First-principles data

1. smooth, adsorbate-free (210)-oriented BCC Mo surface, primitive surface cell: DFT-r2SCAN Δd<sub>12</sub> -20.9 %